Calculated properties

eta carbide (Fe$_2$C), (001) surface plane, 5.6 Å thick film; GGA-PBE; vacuum work function 4.1 eV